First-principles data

HgB$_{4}$O$_{7}$ [Pmn2$_{1}$, No. 31]; r2SCAN shifted to the HSE06 gap; refractive index n$_{a}$ at 589 nm: 1.95; n$_{b}$(589 nm): 1.97; index of refraction for c-polarized light (589 nm): 1.96
TlPb$_{3}$Br$_{7}$ [C2/m, No. 12]; r2SCAN+rVV10 shifted to the HSE06 gap; refractive index n for 589 nm light polarised at 16° to the c axis: 2.35; refractive index for 589 nm light polarised at an angle of 33° to the a-axis: 2.41; n$_{b}$(589 nm): 2.50
SrV$_{2}$O$_{6}$ [C2/m, No. 12]; r2SCAN shifted to the HSE06 gap; refractive index at 589 nm for light polarized nearly perpendicular to the ab plane: 2.15; n$_{b}$(589 nm): 2.22; refractive index for 589 nm light polarised at an angle of 6° to the a-axis: 2.35
NpPS$_{4}$ [I4$_{1}$/acd, No. 142]; r2SCAN shifted to the HSE06 gap; index of refraction at 589 nm for light polarized perpendicular to the c-axis: 2.41; index of refraction for c-polarized light (589 nm): 2.46
C14H14B2N2O12Pt [P-1]; r2SCAN+rVV10 shifted to the HSE06 gap; refractive index for 589 nm light polarised at an angle of 30° to the a-axis: 1.54; refractive index n for 589 nm light polarised at 18° to the c axis: 1.84; RI at 589 nm (vibration direction 41° from b): 1.98
Cs2CdSnSe4 [I-42m]; r2SCAN+rVV10 shifted to the HSE06 gap; index of refraction at 589 nm for light polarized perpendicular to the c-axis: 2.36; index of refraction for c-polarized light (589 nm): 2.59
NaAlUO$_{5}$ [C2/c, No. 15]; r2SCAN shifted to the HSE06 gap + SOC; n$_{b}$(589 nm): 1.90; refractive index for 589 nm light polarised at an angle of 9° to the a-axis: 1.91; refractive index at 589 nm for light polarized nearly perpendicular to the ab plane: 1.97
C$_{4}$H$_{20}$I$_{8}$N$_{2}$O$_{4}$Sb$_{2}$ [P2$_{1}$/c, No. 14]; r2SCAN+rVV10 shifted to the HSE06 gap; refractive index n$_{a}$ at 589 nm: 2.51; n$_{b}$(589 nm): 2.53; index of refraction at 589 nm for light polarized perpendicular to the ab-plane: 2.56
TlNaSiO₄ [#62]; r2SCAN shifted to the HSE06 gap; refractive index n$_{a}$ at 589 nm: 1.93; n$_{b}$(589 nm): 1.94; index of refraction for c-polarized light (589 nm): 1.85
RbLiZnSe$_{2}$ [I$\bar{4}$m2, No. 119]; r2SCAN shifted to the HSE06 gap; index of refraction at 589 nm for light polarized perpendicular to the c-axis: 2.31; index of refraction for c-polarized light (589 nm): 2.25
Y$_{3}$AlO$_{6}$ [Cmc2$_{1}$, No. 36]; r2SCAN shifted to the HSE06 gap; refractive index n$_{a}$ at 589 nm: 1.90; n$_{b}$(589 nm): 1.89; index of refraction for c-polarized light (589 nm): 1.90
Ba$_{5}$Mn$_{5}$O$_{14}$ [Ama2, No. 40]; r2SCAN+U shifted to the HSE06 gap; refractive index n$_{a}$ at 589 nm: 2.46; n$_{b}$(589 nm): 2.30; index of refraction for c-polarized light (589 nm): 2.38
LiBaLaCl$_{6}$ [P$\bar{3}$1c, No. 163]; r2SCAN+rVV10 shifted to the HSE06 gap; index of refraction at 589 nm for light polarized perpendicular to the c-axis: 1.70; index of refraction for c-polarized light (589 nm): 1.68
C$_{4}$H$_{10}$BaN$_{8}$O$_{6}$ [P$\bar{1}$, No. 2]; r2SCAN+rVV10 shifted to the HSE06 gap; RI at 589 nm (vibration direction 33° from b): 1.53; refractive index n for 589 nm light polarised at 48° to the c axis: 1.78; refractive index n for 589 nm light polarised at 44° to the c axis: 2.12
KLiNpCl$_{5}$ [C2/c, No. 15]; r2SCAN+rVV10 shifted to the HSE06 gap; refractive index at 589 nm for light polarized nearly perpendicular to the ab plane: 1.65; n$_{b}$(589 nm): 1.67; refractive index for 589 nm light polarised at an angle of 7° to the a-axis: 1.67
Ca$_{2}$TeO$_{5}$ [C2/c, No. 15]; r2SCAN shifted to the HSE06 gap; refractive index n for 589 nm light polarised at 17° to the c axis: 1.87; refractive index for 589 nm light polarised at an angle of 16° to the a-axis: 1.90; n$_{b}$(589 nm): 1.90
RbMnP$_{3}$O$_{9}$ [Pnma, No. 62]; r2SCAN+U shifted to the HSE06 gap; refractive index n$_{a}$ at 589 nm: 1.57; n$_{b}$(589 nm): 1.54; index of refraction for c-polarized light (589 nm): 1.56
MgAs$_{2}$Te$_{4}$ [R$\bar{3}$m, No. 166]; r2SCAN+rVV10 shifted to the HSE06 gap; index of refraction at 589 nm for light polarized perpendicular to the c-axis: 5.61; index of refraction for c-polarized light (589 nm): 6.18
CsCeCr$_{2}$O$_{8}$ [C2/m, No. 12]; r2SCAN+U shifted to the HSE06 gap; refractive index at 589 nm nearly normal to the bc plane: 1.81; refractive index n for 589 nm light polarised at 5° to the c axis: 1.89; n$_{b}$(589 nm): 1.90
MgV2O2F8 [C2/m]; r2SCAN+rVV10 shifted to the HSE06 gap; n$_{b}$(589 nm): 1.57; refractive index n$_{a}$ at 589 nm: 1.59; index of refraction at 589 nm for light polarized perpendicular to the ab-plane: 1.78
ZrS2IBr [P-1]; r2SCAN+rVV10 shifted to the HSE06 gap; refractive index n for 589 nm light polarised at 16° to the c axis: 2.50; RI at 589 nm (vibration direction 29° from b): 2.53; refractive index for 589 nm light polarised at an angle of 57° to the a-axis: 2.67
beta-PtI2 [P21/c]; r2SCAN+rVV10 shifted to the HSE06 gap; refractive index for 589 nm light polarised at an angle of 29° to the a-axis: 3.26; refractive index n for 589 nm light polarised at 42° to the c axis: 4.24; n$_{b}$(589 nm): 4.34
Sr$_{2}$Fe$_{3}$Sb(PO$_{4}$)$_{6}$ [R3, No. 146]; r2SCAN+U shifted to the HSE06 gap; index of refraction at 589 nm for light polarized perpendicular to the c-axis: 1.75; index of refraction for c-polarized light (589 nm): 1.78
Cs$_{3}$Pu$_{2}$ZrTe$_{6}$ [C2/m, No. 12]; r2SCAN+rVV10 shifted to the HSE06 gap; RI at 589 nm (vibration direction 37° from b): 2.55; refractive index n for 589 nm light polarised at 20° to the c axis: 2.78; refractive index for 589 nm light polarised at an angle of 52° to the a-axis: 2.84